First-principles data

With r²SCAN+rVV10, we obtain for Cu_Al in D019 trititanium aluminide (site fraction 1/12) (remark: doubtful: the cells may be in different spin or electronic states, so their differences needn't come from the stated change) a substitutional energy of 1.4 eV.